Computed values

We ran rev-vdW-DF2//r2SCAN+rVV10 on the reaction Hf(NEtMe)4 → HfC12H32N4(H)* (in which the surface's O-H bond parts, with what it took from the surface in brackets; Hf(NEtMe)4 = tetrakis(ethylmethylamido)hafnium) at a full inhibitor layer of aniline (bound by aniline + OH* → C6H6N* + H2O; 4.2 per nm²) on amorphous HfO₂ with 6.7 OH/nm² (1.19 nm² supercell) (remark: not checked against measurements; a surface atom is drawn up, over an unknown barrier; an unconfirmed saddle; one patch of a glass that a learned potential made) and found that its transition-state energy (relative to the separated reactants) is 1.30 eV and its shift of the transition-state energy by the inhibitor (inhibited less uninhibited surface, each at its best site) is 2.53 eV.
When an antiparallel bilayer of SnSe2 on ZrSe2 with its upper layer shifted 1/6 of the cell's long diagonal from AbC CbA stacking (sites lettered from the bottom, anions in capitals, strained to a common lattice, AbC AcB is at 1/3) is calculated with r2SCAN+rVV10 (remark: not checked against measurements), the energy relative to AbC AcB stacking is 50.37 meV per unit cell, the interlayer spacing between the facing atomic planes is 3.485 Å and the electrostatic potential step (vacuum above minus below) is 74.3 mV.
When the reaction Cl* + H* → HCl(g) (recombinative desorption) at neighbouring atoms of two dimers in one row (Si-Cl and Si-H) on Si(001)-2×1 surface with a single subsurface Sb atom beneath the reactive site, otherwise clean (2.36 nm² surface cell) is calculated with RPBE//r2SCAN+rVV10 (remark: not checked against measurements), the reaction energy (to the separated products) is 2.29 eV, the reaction energy (to the adsorbed products, before desorption) is 2.25 eV and the desorption energy of the gaseous product is 0.04 eV.
We ran HSE06 on r2SCAN geometries on an In atom (bonded to 5 O; to 6 O without the defect; 2.43 Å from the defect) at an O vacancy (charge 0; the missing O was bonded to 1 In, 1 Ga and 1 Zn; nearest metals Ga at 1.6 Å, In at 2.4 Å, Zn at 2.5 Å, Zn at 2.8 Å and In at 3.0 Å) in a-InGaZnO₄ (cooling rate 270 K/ps) (remark: such values missed their lab check, which had only other elements; a learned potential made the glass; it may ionize in a larger cell; the sign means little, as η is near 1) and found that its quadrupole coupling C_Q of ¹¹⁵In is 295 MHz.